Computed values

According to HLE17, brownmillerite barium indium oxide has an electron effective mass m* of 0.31 m_e. According to rVV10, C2H6IAs [Pbca, No. 61] has an electron effective mass m* of 1.04 m_e. According to PBEsol, O5 Sc2 Sr2 [P4/mmm, No. 123] has an electron effective mass m* of 0.74 m_e. According to HSE06, Be4MgTe5 [I-4m2] (remark: doubtful) has an electron effective mass m* of 0.36 m_e. At the PBEsol level, SrO2 (strontium dioxide) [I4/mmm, No. 139] shows an electron effective mass m* of 0.59 m_e. According to rVV10, C4 Cl4 S3 [P-1, No. 2] (pressurized to 4.5 GPa) has an electron effective mass m* of 1.24 m_e. According to r²SCAN, B3 Ca2 N6 Na1 Sr2 [Fmmm, No. 69] has an electron effective mass m* of 0.40 m_e. At the r2SCAN+rVV10 level, C10H10F6ClN2P [C2/m, No. 12] (shear strain of +4.5% between the [100] and [010] directions) (remark: doubtful) shows an electron effective mass m* of 3.35 m_e. According to TASK, Mn1 Na2 Se4 Sn1 [I-4, No. 82] has an electron effective mass m* of 1.65 m_e. According to r²SCAN, Cu2MoO4 [Fd-3m] has an electron effective mass m* of 1.24 m_e. According to TASK, C28H26Ge2 [P-1, No. 2] has an electron effective mass m* of 3.45 m_e. According to r2SCAN+D3(BJ)-ATM, C10H4Cl2N4S4 [P21/c, No. 14] has an electron effective mass m* of 0.77 m_e. According to PBEsol, H1 I1 O1 Sr1 [P63mc, No. 186] has an electron effective mass m* of 0.32 m_e. At the rMS-RPBEl level, Ac2 I2 Si1 [P-3m1, No. 164] shows an electron effective mass m* of 0.34 m_e. According to PBEsol+D3(BJ), As2 In3 Na1 Se2 [P-4m2, No. 115] (remark: doubtful: the gap is so narrow that the bands may be inverted) has an electron effective mass m* of 0.04 m_e. At the rVV10 level, C2H12Ga2N2 [P21/c] shows an electron effective mass m* of 1.00 m_e.